Task: estimate the SCAN result for Hf3GeSn2 in P-6m2, No. 187 (remark: doubtful: it includes the strain energy of another functional's geometry).
Answer: ΔHf -0.23 eV per atom

Task: estimate the GW (G0W0 from PBEsol) result for ordered In0.25Ga0.75Te0.25Se0.75 in P3m1, No. 156 (+3.6% shear deformation between [1-100] and [11-20]).
Answer: calculated Eg 0.75 eV

Task: estimate the PET-MAD-S 1.6 (machine-learned potential) result for Hf2Zr3N5 in R-3m (remark: without LO-TO splitting).
Answer: ω_max(Γ) 506 1/cm

Experimentally, Si0.5Ge0.5 (alloy, amorphous) has an optical gap of 1.45 eV (film, hydrogenated a-Si,Ge:H, about 50 at.% Ge, glow discharge, Tauc plot).
Task: estimate the PBEsol result for zinc blende Si0.5Ge0.5.
Answer: calculated Eg 0.46 eV